Calculated properties

[transition-state theory on PBEsol] single Pt atom adsorbed at an A-type, square-microfaceted step of Rh(111) (remark: the same calculation in r2SCAN+rVV10 missed its lab check on barriers; the prefactor is assumed, and may be tenfold off): rate per path of descending the step by exchange (25 °C) = 8400 s⁻¹, rate per path of descending the step by exchange (100 °C) = 380000 s⁻¹, rate per path of descending the step by exchange (250 °C) = 2.9e+07 s⁻¹, rate per path of descending the step by exchange (400 °C) = 3.3e+08 s⁻¹
[r2SCAN+rVV10] Sc2O3 bulk phase (Ia-3), etch reaction 1/2 Sc2O3(s) + 3 Hhfac(g) → Sc(hfac)3(g) + 1.5 H2O(g) (remark: the last uptake includes an O atom's return to its site): overall reaction energy per atom removed = -0.52 eV
[r2SCAN+rVV10] Ca and Sn co-doped wurtzite GaN (25% and 25% of cation sites, respectively), stress-free, one Ga24Ca12Sn12N48 SQS, homogeneous ferroelectric reversal along the path through the layered-hexagonal nonpolar reference: mean travel of the anions relative to the cations = 1.237 Å, effective charge of an anion over its travel = -3.01 e
[DFT-r2SCAN] Rh-site Mg at the [1-10] symmetric tilt Σ3 (112) grain boundary in CsCl-type RhAl, 0.87 nm² per solute atom (remark: not checked against measurements): Rice-Wang change in the work of separation per solute atom (negative if embrittling) (solute at its most stable site on either fracture surface) = -1.75 eV, change in the work of separation per area (solute at its most stable site on either fracture surface) = -0.32 J/m², free-surface segregation energy from a substitutional site in bulk RhAl (negative if bound) (solute at its most stable site on either fracture surface) = -2.88 eV
[DFT-r2SCAN] Ta2C (No. 164), vacancy-mediated Y diffusion, Ta sublattice, paired with V_Ta, rich limits at the elemental references or the onset of spontaneous vacancy formation, other compounds not considered (remark: this method missed its lab check; diffusion in real samples may be far faster): activation energy of diffusion with equilibrium vacancies (Ta-rich) = 8.60 eV, activation energy of diffusion with equilibrium vacancies (C-rich) = 7.51 eV
[optB88-vdW on rev-vdW-DF2 geometries] hydroxylated wurtzite ZnO(0001), with 5.6 bridging OH per nm², ordered monolayer of the aminosilane C22H49NSi (O-H* + R-SiMe2(NMe2) → O-SiMe2R* + HNMe2, R = octadecyl) (remark: not checked against measurements; the polar slab has an unscreened field; a small difference, which magnifies errors): reaction energy per added molecule (on going from 2.22 to 2.77 per nm², negative if favourable) = -3.3 eV
[harmonic transition-state theory on RPBE//rev-vdW-DF2] silicon-assisted abstraction RuCl4* + Si* → RuCl3* + SiCl* on Ru(0001) precovered with 11.8 Si per nm², surface cell area 1.02 nm² (remark: it may split as it lands; the layer has a lower arrangement that the search missed; the barrier may be too high, as the path starts above the reactants' lowest state; the surface itself rearranges; a lower path, on which other bonds change too, may exist; only an estimate, as no saddle converged; may be too fast, as any rise to the separated fragments isn't counted): log10 of the forward rate constant in s⁻¹ (200 °C, per site at unit coverages) = -1.6, log10 of the forward rate constant in s⁻¹ (300 °C, per site at unit coverages) = 1.1, log10 of the forward rate constant in s⁻¹ (400 °C, per site at unit coverages) = 3.0
[r2SCAN on r2SCAN+rVV10 geometries] chlorinated rutile TiO2(110), with 2.6 terminal Cl and 2.6 bridging Cl per nm², C atom (bonded to H and 2 O) of intact adsorbed HCOOH, coverage 0.87 per nm²: Bader charge of C (ground state) = 1.68 e
[harmonic transition-state theory on optB88-vdW//rev-vdW-DF2] splitting of CHNH* into CH* + NH* on the mixed aluminum/ruthenium-terminated RuAl(110) surface (remark: the same calculation in rev-vdW-DF2 missed its lab check on barriers): log10 of the forward rate constant in s⁻¹ (200 °C) = 5.0, log10 of the forward rate constant in s⁻¹ (300 °C) = 6.5, log10 of the forward rate constant in s⁻¹ (400 °C) = 7.5, log10 of the backward rate constant in s⁻¹ (300 °C, per site at unit coverages) = 0.8
[PBE0-D3(BJ)/SMD//B3LYP-D4 with 12 explicit outer waters] the aqueous half-reaction [Cu(C2H3O2)3(H2O)2]⁻ + e⁻ ⇌ [Cu(C2H3O2)3]²⁻ + 2 H2O, ligand, in any protonation state: acetate (remark: the method's mean absolute error on like measurements is 0.19 V): standard reduction potential vs SHE = 0.04 V
[r2SCAN+rVV10] amorphous SiO2 terminated with 2.1 OSiMe3 and 2.1 OH per nm², C atom (in C7H6O; bonded to H, O and C, and to C of the surface) of reacted benzaldehyde (turned into C8H9O (with CH3 from the slab, on Si)), adsorbed at a surface density of 0.69 × 10¹⁴ per cm² (remark: one small patch, and a learned potential made the glass; the surface is metastable, as it has a lower form; other products may be lower): bond length C-H = 1.10 Å, bond length C-O = 1.43 Å, bond length C-C = 1.51 Å, bond length C-C (to the surface) = 1.52 Å, height above the adsorbate-free surface's top heavy atom = 0.2 Å
[DFT-r2SCAN] amorphous Ga-Zn oxide (Ga:Zn = 1:2), O atom (bonded to 1 Ga and 2 Zn; 3.08 Å from the defect) at interstitial H (charge -1; as H on metal; nearest metals Ga at 1.6 Å, Zn at 2.9 Å, Zn at 3.1 Å, Ga at 3.2 Å and Zn at 3.4 Å) (remark: not checked against measurements; a learned potential made the glass; usually not the lowest form at this charge; without the cell's charged background, about 0.2 eV higher per unit of positive charge; with the core hole its sign may differ): initial-state O 1s binding-energy shift (relative to its element's mean in the defect-free film) = 0.12 eV, initial-state O 1s binding-energy shift (relative to the same atom without the defect) = 0.02 eV
[r2SCAN ΔSCF] monoclinic ZrO2 (P21/c), Ga on Zr's site next to Si on Zr's site, charge -1, atom: Si with 4 O at 1.65 to 1.68 Å, part of the defect (remark: such values missed their lab check; the frozen core may make Si's shifts 10 to 20% too large): core-level Si 2p binding-energy shift (relative to Si on Zr's site at charge 0) = -0.57 eV, initial-state part of the Si 2p shift (relative to Si on Zr's site at charge 0) = -0.63 eV, final-state (screening) part of the Si 2p shift (relative to Si on Zr's site at charge 0) = 0.06 eV
[ωB97M-V//ωB97X-D3(BJ)] gas-phase WH(O)Cl3···AlH3 adduct formed prior to ligand exchange to WH2(O)Cl2 and AlH2Cl, singlet spin state (remark: not checked against measurements): enthalpy at 298 K relative to the separated reactants = -108.6 kJ/mol
[transition-state theory on HSE06-D3(BJ)//r2SCAN+rVV10] amorphous HfO2 with 6.7 F per nm², ligand transfer F* + SiCl(CH3)3 → Cl* + SiF(CH3)3, which hands Cl to a top Hf atom (originally bonded to 5 F and 1 O), 1.19 nm² cell (remark: r2SCAN+rVV10 missed its lab check on barriers; one patch of a glass that a learned potential made; the barrier may be largely the molecule's release from another site; the surface is metastable, as it has a lower form): log10 of the rate constant of crossing the barrier in s⁻¹ (from the adsorbed state, 150 °C) = -0.9, log10 of the rate constant of crossing the barrier in s⁻¹ (from the adsorbed state, 250 °C) = 1.6, log10 of the rate constant of crossing the barrier in s⁻¹ (from the adsorbed state, 350 °C) = 3.3
[LDA on r2SCAN+rVV10 geometries] shorted Pt(111)/w-Al0.67Sc0.33N(0001)/Au(111) stack, listed bottom/film/top, 8 cation planes thick, ordered alloy with zigzag chains of the rarer cation, fcc Pt and fcc Au strained to fit the film, abrupt single-domain model, at the top electrode (remark: the same calculation in r2SCAN+rVV10 missed its lab check; includes any change in the interface's bonding): change in the electron barrier on polarization switching (pointing away from the electrode minus toward it) = 0.77 eV